{"formula": "hydroxylated α-cristobalite SiO₂(101) surface with a single-silanol density of 4.9 OH/nm²", "case": "etch step (*O)3Si(OH) + H2O(g) + H2O(g) → (*O)2Si(OH)2 + *OH + H2O(g) (H2O breaking the Si-O back bond, with a second H2O as the proton's relay), 1.63 nm² surface cell", "xc": "RPBE//r2SCAN+rVV10", "remark": "not checked against measurements", "E_ads of both molecules together before reaction (negative if bound) [eV]": -0.73, "E_rxn, isolated reactants to isolated products [eV]": 1.08, "energy of the separated products relative to the separated reactants, at the most favourable site found [eV]": 0.31, "reaction energy before product desorption, relative to the separated reactants [eV]": 0.93}
{"formula": "Si(100)-(2×1):H with one H on each dimer atom", "case": "etch step (*O)(*Si)(*SiH)SiF + HF(g) + H2O(g) → (*O)(*Si)SiF2 + *SiH2 + H2O(g) (HF breaking the Si-Si dimer bond, with H2O as the proton's relay; O inserted in one of its back bonds), 1.18 nm² surface cell", "xc": "ωB97M-V//r2SCAN+rVV10 with a CCSD(T) cluster correction", "remark": "not checked against measurements", "E_ads of both molecules together before reaction (negative if bound) [eV]": -0.81, "E_rxn, isolated reactants to isolated products [eV]": -1.95, "reaction energy before product desorption, relative to the separated reactants [eV]": -2.18, "energy to desorb the gaseous product [eV]": 0.23}